DFT results

gas-phase addition reaction of OsO₄ with BH₃ giving OsH(O)₃(BH₂O); PBE0-D3(BJ) on a saddle from the learned potential OrbMol-v2 (remark: not checked against measurements; DFT didn't confirm this saddle); electronic energy of the transition state for step 1 of 2 on the singlet pathway relative to the separated reactants -1.4 kJ mol⁻¹